Simulation summary

MACE-MPA-0 (machine-learned potential) run on CdHg2Te3 (P-3m1) finished: atomic volume = 29.4 Å³ per atom
GGA-PBEsol run on SnZrO3 (Amm2) (remark: without LO-TO splitting) finished: highest-frequency Γ mode without LO–TO splitting = 576 1/cm
DFT-LDA run on SrGaP2O8 (C2/m) (remark: doubtful: it includes the strain energy of another functional's geometry) finished: formation energy = -2.59 eV per atom
SCAN run on In3N2Sb (P31m), +2% uniaxial strain parallel to [0001] finished: near-Fermi-level density of states (DOS, window half-width ≈ 0.4 eV) = 0.215 states/eV per atom
WC run on Zr6FeNi (I4/mmm) finished: near-Fermi-level density of states (DOS, window half-width ≈ 0.2 eV) = 1.075 states/eV per atom, spin polarization ratio near the Fermi energy = -3.17 %, maximum local spin moment = 0.708 μ_B
GGA-PBEsol run on ZnIn3AsTe4 (P1), P1 order with 39% unlike pairs finished: formation energy = -0.28 eV per atom
MACE-MPA-0 (machine-learned potential) run on AuAg4CuSn4 (Pm), +2% equibiaxial strain in (001) finished: ΔE vs. the undeformed cell = 2.466 meV atom⁻¹, average in-plane normal stress (+ tensile, − compressive) = 0.894 GPa
DFT-LDA run on Na3ReH6 (Fm-3m) finished: near-Fermi-level density of states (DOS, window half-width ≈ 0.2 eV) = 0.448 states/eV per atom, spin polarization ratio near the Fermi energy = -100 %, maximum local spin moment = 1.197 μ_B
r²SCAN run on ordered Sc3Sn0.5Ge0.5O2 (C2/m) finished: atomic volume = 14.2 Å³ per atom
GGA-PBEsol run on Y2Sb (P4/nmm) finished: B0 = 67 GPa
SevenNet-0 (machine-learned potential) run on AlSe2 (P63/mmc) (remark: doubtful: it includes the strain energy of another functional's geometry) finished: formation energy = -0.52 eV per atom
GGA-PBEsol run on LaMnGe (Pmmn), spins 90° spiral finished: total magnetic moment per atom = 0.00 μB/atom
PET-OMat-S+D3(BJ) (machine-learned potential) run on ordered Rb1.5KLi0.5As (R-3m), at the lattice parameters of Rb3K2LiSb2 finished: B0 = 8 GPa
GGA-PBEsol run on CoTi3Cu4 (P4mm), on the lattice of CoNi3Cu4 finished: theoretical bandgap = 0.00 eV
MACE-MPA-0 (machine-learned potential) run on Cr3Sn (Pm-3n) finished: formation energy = 0.33 eV per atom
PET-OMat-S+D3(BJ) (machine-learned potential) run on C7H8Te (P21) (remark: doubtful: it relaxed to a cell whose proportions differ from the given one's by over 8%) finished: atomic volume = 10.9 Å³ per atom
r²SCAN run on Ca2NbO4 (I4/mmm) finished: ρ = 4.173 g/cm3, mean nearest-neighbour distance = 2.060 Å, a = 3.976 Å, c = 11.94 Å, mean Ca-site bond distance (CN = 9) = 2.674 Å
GGA-PBEsol run on LiSc2OsO6 (P21/c) finished: mean Sc-site bond distance (CN = 8) = 2.320 Å
MACE-MPA-0 (machine-learned potential) run on Sr3Mn2FeO9 (P3m1) (remark: without LO-TO splitting) finished: highest-frequency Γ mode without LO–TO splitting = 521 1/cm
r²SCAN run on TaNbN2 (Pmm2), Pmm2 order with 33% unlike pairs finished: near-Fermi-level density of states (DOS, window half-width ≈ 0.4 eV) = 0.121 states/eV per atom, relative energy taking the Pmm2 atomic ordering with 25% unlike-species pairs as zero = -0.870 meV atom⁻¹
DD-r²SCANH run on thoreaulite (Ta2SnO6), +2% uniaxial strain parallel to [010] finished: theoretical bandgap = 3.61 eV
MS2 run on Ga2SnTe (I-42d), +1.5% uniaxial strain parallel to [100] (remark: doubtful: the gap is so narrow that the bands may be crossed or inverted) finished: theoretical bandgap = 0.08 eV
EAM (force field) run on PtAg3Cu4 (Pmm2), +1.5% biaxial (100) strain at constant perpendicular cell length finished: ΔE vs. the undeformed cell = 4.912 meV atom⁻¹, average in-plane normal stress (+ tensile, − compressive) = 3.533 GPa
HSE run on ordered Cs2KSb0.5P0.5 (P-6m2) finished: theoretical minimum direct energy gap = 0.852 eV